Computed values

cubic Zr-Nb-Mo-Ir compound ZrNbMoIr [#216] by HSE06 hybrid DFT => bulk elastic modulus 230 GPa
Zr2SiGe [Pmn21] by r2SCAN+SOC => ΔE<sub>f</sub> -0.9 eV atom⁻¹
monoclinic La<sub>3</sub>BiO<sub>3</sub> (lanthanum bismuth oxide) [#12] by HSE06 hybrid DFT => calculated VBM–CBM gap 1.1 eV
tetragonal Mo-Ni-Zn compound MoNi<sub>2</sub>Zn [#123] by r2SCAN meta-GGA (remark: without LO-TO splitting) => highest-frequency Γ mode without LO–TO splitting 268 1/cm